PBEsol run on rhombohedral CaCo2ZrO6 (space group R32), at 1.5 gigapascals finished: theoretical smallest direct gap = 0.316 eV
PBEsol0 run on tetragonal Ba3TiO5 (space group I4/mcm) finished: theoretical smallest direct gap = 4.752 eV